First-principles data

According to PET-OMat-S (machine-learned potential), GaBN2 [Amm2] (remark: doubtful: it includes the strain energy of another functional's geometry) has a mixing energy relative to BN and GaN in the P-6m2 structure of 185.2 meV per atom.